Computed values

PBE0-D3(BJ)//ωB97X-D3(BJ) gives the reaction Zn(SH)(g) → Zn(g) + SH(g) (remark: not checked against measurements) a bond dissociation energy D_0 of 1.32 eV.
transition-state theory with Eckart tunneling on PW6B95-D3(BJ)//ωB97X-D3(BJ) predicts that the gas-phase ligand exchange Ru(C2H5)Cp(CO)2 + AlH3 → RuH(C2H5)(CO)2 + AlH2Cp (remark: not checked against measurements) has a log10 rate constant (cm3 molecule-1 s-1, 100 °C, high-P limit) of -20.1, a log10 rate constant (cm3 molecule-1 s-1, 200 °C, high-P limit) of -18.5, a log10 rate constant (cm3 molecule-1 s-1, 300 °C, high-P limit) of -17.6 and a log10 rate constant (cm3 molecule-1 s-1, 400 °C, high-P limit) of -17.0.
r2SCAN+rVV10//rev-vdW-DF2 predicts that the reaction CH3CH2CH2* → CH3CHCH2* + H* on Si-terminated tetragonal WSi2(112) (remark: not checked against measurements) has a ΔE of reaction with adsorbates at infinite separation of 0.12 eV.
rev-vdW-DF2 gives the reaction CH3NH* → CH3* + NH* on Rh(111) (remark: not checked against measurements) a ΔE of reaction with adsorbates at infinite separation of -0.25 eV.
HSE06-D3(BJ)//r2SCAN+rVV10 with a ωB97M-V cluster correction gives the reaction GeH3(g) + H* → GeH4(g) (abstraction by a radical) at a surface Si atom on hydrogen-terminated Si(110) surface (1.25 nm² supercell) (remark: not checked against measurements) a precursor-state adsorption energy before reaction (negative = bound) of -0.22 eV, an E<sub>rxn</sub> (separated products vs. separated reactants) of -0.19 eV, an E<sub>rxn</sub> with the gaseous product still adsorbed, relative to the separated reactants of -0.41 eV and a desorption energy of the gaseous product of 0.21 eV.
r2SCAN+rVV10//rev-vdW-DF2 gives RuB2 (space group Pmmn) (remark: not checked against measurements; has imaginary modes) a free energy of formation at 200 °C from harmonic phonons of -0.326 eV per atom, a free energy of formation at 300 °C from harmonic phonons of -0.327 eV per atom and a free energy of formation at 400 °C from harmonic phonons of -0.329 eV per atom.
ωB97M-V//ωB97X-D3(BJ) predicts that the gas-phase ion-pair formation e⁻ + CH3CF2CH3 → CH3CFCH3⁺ + F⁻ + e⁻ (parent molecule: 2,2-difluoropropane) (remark: not checked against measurements) has a 0 K thermochemical threshold energy of 8.87 eV.
r2SCAN molecular dynamics gives the recoil ejection of Ge from the surface of clean (100) surface of germanium with buckled dimers in a p(2×2) arrangement (one recoil event of 6.674 eV, momentum normal to the surface and toward the vacuum, outermost Ge held to the surface by 3 Ge–Ge bonds, 1.28 nm² cell at 0 K) a magnetisation integrated within the Ge's atomic spheres at t = 13.92 fs of 0.00 Bohr magnetons, a magnetisation integrated within the Ge's atomic spheres at t = 25.88 fs of 0.00 Bohr magnetons, a magnetisation integrated within the Ge's atomic spheres at t = 42.75 fs of 0.38 Bohr magnetons, a magnetisation integrated within the Ge's atomic spheres at t = 63.22 fs of 0.57 Bohr magnetons, a magnetisation integrated within the Ge's atomic spheres at t = 82.89 fs of 0.62 Bohr magnetons and a magnetisation integrated within the Ge's atomic spheres at t = 109.53 fs of 0.68 Bohr magnetons.
r2SCAN on HSE06 geometries predicts that the C–As complex (C<sub>Si</sub>–As<sub>Si</sub>) in α-quartz SiO<sub>2</sub> (charge 0, spin 1/2, about C1 symmetry, nucleus: C with 4 O at 1.38 to 1.40 Å, part of the defect, 2.95 Å from the atom with the most spin) (remark: this charge is never the stable one) has a local spin population from Voronoi analysis of -0.002 electrons.
r2SCAN gives interstitial H in amorphous InGaZnO4 of low density (4.75 g/cm³) (charge -1, with H bonded to Zn at 1.68 Å, In at 1.90 Å, and 2.69 Å from the nearest O) (remark: a learned potential made the glass; this method's wavenumbers just missed their lab check) a highest harmonic vibrational frequency of H of 1501 cm-1 and a Bader charge on H of -0.44 e.
RPBE ΔSCF on r2SCAN+rVV10 geometries gives a C atom (bonded to 3 H and C; one of 3 alike) of intact adsorbed tBuCOOH on Mo(110)-(2×1) with 0.5 ML of O in threefold hollow sites (surface concentration Γ = 0.89 nm⁻²) (remark: not checked against measurements; the hole is probably overscreened in this small cell; a charge-transfer final state, so the main line may lie higher) a core-level C 1s binding-energy shift (relative to C bonded to 3 H and C in gaseous tBuCOOH, after adding the adsorbate-free surface's work function) of -0.11 eV.
RPBE//rev-vdW-DF2 gives an adsorption layer of PF<sub>3</sub> on the molybdenum/nitrogen-terminated (001) facet of beta-phase Mo<sub>2</sub>N (supercell area of 1.08 nm²) (remark: not checked against measurements; a forced packing, past saturation) an adsorption energy per adsorbate averaged over the adlayer, 6.5 per square nanometre, negative if bound of 0.15 eV.
harmonic transition-state theory on optB88-vdW//rev-vdW-DF2 predicts that the reaction SiHI* → SiH* + I* on Ru/Si-terminated CsCl-type RuSi(110) (remark: the same calculation in rev-vdW-DF2 missed its lab check on barriers; the saddle is mainly another motion than the bond's breaking) has a log10 of the forward rate coefficient in s⁻¹ at 200 °C of 11.5, a log10 of the forward rate coefficient in s⁻¹ at 300 °C of 11.6, a log10 of the forward rate coefficient in s⁻¹ at 400 °C of 11.7 and a log10 of the reverse rate coefficient in s⁻¹ per surface site at 300 °C, for unit coverages of the reacting species of 10.0.
RPBE//r2SCAN+rVV10 gives the etch step *RuO2 + *Cl → RuO2Cl(g) (the Ru is an adatom, and takes Cl from the terrace) on Ru(0001) whose terrace holds 6.0 Cl atoms per nm² (1.01 nm² supercell) (remark: not checked against measurements) an E<sub>rxn</sub> to the adsorbed product state of 0.39 eV and a reaction energy to the adsorbed product in its lowest form found of -0.02 eV.
ωB97M-V/SMD//B3LYP-D4 predicts that aqueous-phase silicon–nitrogen bond hydrolysis assisted by H<sub>2</sub>SO<sub>4</sub> in silicon nitride modeled as the Si(NH<sub>2</sub>)<sub>3</sub>-NH<sub>2</sub> cluster (3 additional explicit water molecules, 1 M preassociated etchant, associative pathway) (remark: this method missed its lab check) has a third-intermediate (adduct) electronic energy relative to the reactants at infinite separation of -207.6 kJ/mol, an electronic energy of the fourth transition state (Si–N bond breaking) with respect to the isolated reactants of -141.2 kJ/mol and an electronic energy of the exit-channel complex relative to the separated-reactant asymptote of -266.2 kJ/mol.
r2SCAN predicts that interstitial Cr in Cu2O (space group Pn-3m) (remark: the guest may have taken a host atom's site) has a QTAIM charge of the Cr atom with the defect in the +2 charge state of 1.16 e and a QTAIM charge of the Cr atom with the defect in the +1 charge state of 1.03 e.
LAK ΔSCF on r2SCAN geometries gives an added O atom (bonded to 1 Ti at 2.02 Å and 2 Hf at 2.08 to 2.09 Å; 2.0 Å into the amorphous HfO2 from the electrode's outer plane) at interstitial O (2.0 Å into the amorphous HfO2 from the electrode's outer plane) in a stack of amorphous HfO2 and amorphous SiO2 between TiN(001) electrodes with 1.7 more O per nm² (remark: atoms' shifts narrowly missed their lab check; one small model of the interface; includes a wider rearrangement of the stack; atoms move off their sites; the shift's zero is unsure by a few tenths of an eV) a ΔE<sub>B</sub>(O 1s) relative to the mean E<sub>B</sub> 3 to 5.5 Å from the metal in amorphous HfO<sub>2</sub> without the defect of -0.78 eV.
DD-PBE0 on HSE06 geometries predicts that the H–F complex (H<sub>i</sub>–F<sub>O</sub>) in monoclinic HfZrO<sub>4</sub> (space group Pc) (polar orthorhombic phase, Hf and Zr in alternate (001) planes, charge -1, spin 1/2, on the O site with 1 Hf and 2 Zr at a mean 2.11 Å, about C1 symmetry, nucleus: Zr with 6 O at 2.12 to 2.48 Å, 1 F at 2.15 Å and 1 H at 2.16 Å, with the most spin) (remark: hardly checked against measurements for such a metal; this charge is never the stable one; the orbital term is left out, and may be large; the isotropic part lacks core polarization) has an axial hyperfine parameter b of ⁹¹Zr (defined by A∥ = a + 2b) of -11.8 MHz.
HSE06 on r2SCAN+rVV10 geometries gives layered hexagonal phase of Al<sub>0.75</sub>Sc<sub>0.25</sub>N with an yttrium cation fraction of 8.33%, constrained to stay flat (lattice-matched in plane to wurtzite (0001), biaxially strained by +1%, one SQS supercell (Al<sub>32</sub>Sc<sub>12</sub>Y<sub>4</sub>N<sub>48</sub>)) (remark: this method missed its lab check) a theoretical E<sub>gap</sub> (counting any defect levels) of 2.56 eV.
LDA gives t-phase Hf<sub>0.5</sub>Zr<sub>0.5</sub>O<sub>2</sub> (P42/nmc) with 6.25% Er (cation-site basis) and 1.56% compensating O vacancies (O-site basis) (stress-free, Hf<sub>15</sub>Zr<sub>15</sub>Er<sub>2</sub>O<sub>63</sub> SQS supercell, one configuration) (remark: not checked against measurements) a shortest cell edge in the pseudocubic setting of 5.030 Å, a middle pseudocubic lattice parameter of 5.041 Å and a maximum pseudocubic lattice parameter of 5.088 Å.
transition-state theory on r2SCAN+rVV10 gives an isolated Cl atom adsorbed on the clean α-Al<sub>2</sub>O<sub>3</sub>(0001) surface (remark: this method missed its lab check on barriers; may depend on the cell and k-mesh) a surface-diffusion hop rate per path, lowest-barrier direction, 25 °C of 2.7e-05 s⁻¹, a surface-diffusion hop rate per path, lowest-barrier direction, 100 °C of 0.073 s⁻¹, a surface-diffusion hop rate per path, lowest-barrier direction, 250 °C of 590 s⁻¹ and a surface-diffusion hop rate per path, lowest-barrier direction, 400 °C of 87000 s⁻¹.
LAK on r2SCAN geometries predicts that SnO<sub>2</sub> (P42/mnm) doped on the Sn site at an atomic ratio Sb/(Sb+Sn) of 6.25% (1.7×10²¹ cm⁻³) (regularly spaced neutral dopants, constrained to the pristine r2SCAN cell, no SO coupling) (remark: not checked against measurements) has a free-electron count per dopant of 1.
PBEsol on r2SCAN geometries predicts that a recoil event initiated on the nitrogen sublattice of Si<sub>3</sub>N<sub>4</sub> (β-Si<sub>3</sub>N<sub>4</sub> type, PKA site: off 3-fold axes, CN = 3 (Si), cell: 182 atoms, 0 K, recoil angle to [11-20] ≈ 3°, to a PKA→neighbor bond vector = 60°, impact parameter b = 1.4 Å for N at 2.5 Å along the recoil direction, E<sub>PKA</sub> = 24.8 eV, one trajectory) (remark: not checked against measurements) has a maximum potential energy along the trajectory relative to the perfect crystal of 18.08 eV.
rev-vdW-DF2 predicts that a 4-atom Mn cluster on monolayer WS2 (lowest form found, unreacted with the surface) (remark: the same calculation in r2SCAN+rVV10 missed its lab check) has an energy per atom to break the cluster up completely into isolated adatoms on the surface of 1.06 eV, an E_(N−1) + E<sub>1</sub> − E<sub>N</sub> (adsorbed clusters and isolated adatom) of 1.43 eV and an average binding energy per atom of the supported cluster, free-atom reference (positive = bound) of 1.69 eV.